Calculated properties

amorphous oxide with a metal composition of In:Ga:Zn = 2:1:1, O atom (bonded to 3 In and 1 Ga; 2.91 Å from the defect) at interstitial H (charge -1; as a hydroxyl; nearest metals Ga at 2.4 Å, Ga at 2.7 Å, In at 2.7 Å, Ga at 2.8 Å and Ga at 3.1 Å) / HSE06 on r2SCAN geometries (remark: such values missed their lab check; a learned potential made the glass; the structure isn't a minimum in HSE06; it may ionize in a larger cell; metals trap two of the electrons, and in HSE06 such forms are almost never as stable as charge +1) / ¹⁷O C_Q: 2.58 MHz
MoO2Cl2 adsorbed on bare GaN(10-10), coverage 1.01 per nm², reacted: split into MoO2Cl (on Ga and N) and Cl (on Ga), 1 Mo-Cl bond opened / RPBE-D3//r2SCAN+rVV10 (remark: not checked against measurements; other products may be lower) / energy of reactive adsorption from the gas phase, negative for exothermic adsorption: -3.24 eV
B-doped wurtzite AlN with B on 6.25% of cation sites, no applied stress, one quasirandom Al$_{45}$B$_3$N$_{48}$ supercell, lowest-energy route found for polarity inversion of 48 f.u., path unconstrained / r2SCAN+rVV10 (remark: not checked against measurements) / polarization switching barrier: 85.6 meV per formula unit
gas-phase reaction SO$_2$Br$_2$⁺ → SO$_2$Br⁺ (rearranged) + Br / ωB97M-V//ωB97X-D3(BJ) (remark: not checked against measurements) / E$_{diss}$ at 0 K: 0.36 eV
aqueous conversion of [Pb(HO2)(H2O)4]⁺ (roughly square pyramidal, singlet, ligand bound by 1 O, protonated at O) to [Pb(HO2)(H2O)2]⁺ (trigonal pyramidal, singlet, ligand bound by 1 O, protonated at O), balanced by liquid water; ligand, in any protonation state: peroxide / r2SCAN-D4/SMD//B3LYP-D4 with no outer waters (remark: not checked against measurements) / standard Gibbs energy change at 25 °C: -6.0 kJ/mol
amorphous Al$_2$O$_3$ with 7.2×10¹⁴ OH/cm², reaction O-H* + MoCl5 → O-MoCl4* + HCl at a full inhibitor layer of trichloro(propyl)silane (bound by Si(nPr)Cl3 + H* → SiC3H7Cl2* + HCl; 2.7 per nm²), in-plane cell area 1.11 nm², pressure of the gas 10 Pa / transition-state theory on optB88-vdW//r2SCAN+rVV10 (remark: not checked against measurements; one patch of a glass that a learned potential made; the slab has a lower form; with estimated vibrations) / activation energy for reaction out of the adsorbed state from the Arrhenius equation at 400 °C: 1.34 eV / log10 k$_{fwd}$ (k$_{fwd}$ in s⁻¹, adsorbed reactant) at 400 °C: 1.8 / log10 of the backward rate constant (s⁻¹) at 400 °C: 10.8 / base-10 logarithm of the reactive sticking coefficient, 400 °C: -7.8
C [Fd-3m], Al on C's site, charge -1 / GGA-PBEsol / direction-independent on-site spring constant k of aluminum: 41.6 eV/Å²
SiBr$_3$I adsorbed on the silicon-terminated (021) face of the C49 polymorph of TiSi$_2$ (a axis shortest, b axis longest) / rev-vdW-DF2 / adsorption-induced change in zero-point energy: 0 eV / q$_{Bader}$(ads): -0.25 e / adsorption-induced work function change at a coverage of one adsorbate per 1.36 nm²: 0.03 eV / largest harmonic frequency of the adsorbed species: 432 cm^-1
8-formula-unit perovskite CaTiO$_3$ cell containing 2 H in interstitial positions and 1 vacant Ca site, zero-stress geometry in P1, lowest-energy atomic arrangement found, axes chosen so that a$_{pc}$ ≤ b$_{pc}$ ≤ c$_{pc}$ / r2SCAN+rVV10 (remark: not checked against measurements; includes local shifts around the defects) / mean Ti polar displacement ⟨u$_a$⟩: 0.028 angstrom / average polar displacement of Ti along b: 0.039 angstrom / c component of the average Ti polar displacement: 0.100 angstrom
α-cristobalite SiO2(101) with 4.9 single silanols per nm², C atom (in CH4Cl2HfN; bonded to 3 H and N) of the adsorbed product of the step O-HfCl3* + MeNH2 → O-HfCl2(NHMe)* + HCl (earlier: HfCl4 binds at O-H and loses Cl as HCl), coverage 0.61 per nm² / r2SCAN on r2SCAN+rVV10 geometries (remark: the product may have lower forms) / ground-state q$_{Bader}$(C): 0.32 e / Q$_{Bader}$ of C (final state, incl. core-hole charge): -0.76 e / number of electrons gained by the adsorbate on core-hole formation from Bader analysis, which overestimates the charge transfer: 0.09
amorphous oxide with a metal composition of In:Ga:Zn = 4:1:1, Ga atom (bonded to 4 O at 1.82 to 1.92 Å), pristine structure from quench run 3 / r2SCAN with semicore states (remark: such values missed their lab check; a learned potential made the glass) / NQCC C_Q for Ga-71: -15.2 MHz
orthorhombic Pca21 ZrO$_2$ in which Ge occupies 12.5% of the cation sites as a cluster of neighbouring dopants, mechanically free Zr$_{28}$Ge$_4$O$_{64}$ cell, single-domain switching, spacer layers turning polar and polar layers nonpolar / r²SCAN (remark: not checked against measurements) / polarization switching barrier: 14.1 meV per formula unit / energy of the polarization-reversed state with respect to the starting state, for a fixed dopant arrangement: 2.6 meV per formula unit / P$_s$ = ΔP/2 along the c axis: 33.1 μC/cm²
an extra Re atom in amorphous WN, relaxed from the largest voids, mean over sites / r²SCAN (remark: this method missed its lab check; a learned potential made the glass; the glass settled further at some sites; some hops don't start from their lowest state; single hops understate the barrier to diffusion) / lowest barrier for a single hop: 1.75 eV / dissolution energy at the saddle point of the lowest-barrier hop, relative to bulk Re: 2.68 eV
rutile cell of 8 TiO$_2$ formula units with 1 Ti replaced with Al and 1 H inserted interstitially, (101) film commensurately strained to a SnO$_2$ substrate, minimum-energy configuration among those examined, P1, ideal rutile crystal axes, single domain, 0 K, all strains held constant / GGA-PBEsol (remark: the same calculation in r2SCAN+rVV10 missed its lab check; for one orientation of the dopants; the cell is polar, so this may be a frozen ferroelectric's response; undoped rutile TiO2 comes out much too soft) / secant permittivity along the film normal between ±1 MV/cm: 66.1 / electric-field-induced polarisation at 1 MV/cm along the stiffer of the two film-normal directions: 5.69 μC/cm² / stored energy density U (E = 1 MV/cm, out of plane, stiffer polarity): 2.83 J/cm³
reaction Ru(EtCp)(dmpd)* → Ru(CH3C(CH)CHC(CH2)CH3)(EtCp)* + H* on Ru(0001) precovered with 3.8 NH per nm², 1.59 nm² cell, dmpd: 2,4-dimethylpentadienyl / harmonic transition-state theory on rev-vdW-DF2 (remark: this method missed its lab check on clean surfaces' barriers; any barrier to entering the layer is left out; may be too fast, as any rise to the separated fragments isn't counted) / log10 of the probability of reaction per impinging gas molecule at 300 °C, provided the layer does not block it: -1.4
α-AlF$_3$(01$\bar{1}$2) at the pentacoordinated surface site, reaction AlBr* + 2 F* → Al vacancy + AlF2Br(g) at a top Al atom (originally bonded to 5 F), lateral cell area of 1.92 nm² / r2SCAN+rVV10 (remark: not checked against measurements; a state may be metastable) / energy required for desorption of the etch product: 4.86 eV